Calculated properties

## CSi3O8 (C2)
PBEsol results
volume: 11.8 Å³ per atom

## BaSrZr2O6 (R3m)
revTPSS results
volume: 14.7 Å³ per atom